Computed values

hybrid DFT (HSE06) gives a (100)-oriented NaCsSb surface (#139) (thickness t = 5.5 Å) (remark: doubtful: this k-mesh is coarse for a metal) an electron affinity of 1.40 eV.

optB88-vdW predicts that the (010) surface of TlAuI6 (C2/m) (11.2 Å film) has an electron affinity of 5.12 eV.

mBEEF predicts that a 2D sheet of ZrHfS₂Se₂ has an electron affinity of 5.28 eV.

hybrid DFT (HSE06) predicts that a (112̄0)-oriented Sn₂CdMgK₄ surface (#187) (thickness t = 10.4 Å) has an electron affinity of 2.52 eV.